First-principles data

Task: estimate the DFT-PBEsol result for In4BP2Sb3 (R3m, rhombohedral) (remark: without LO-TO splitting).
Answer: maximum zone-center phonon frequency (no LO-TO splitting) 655 cm-1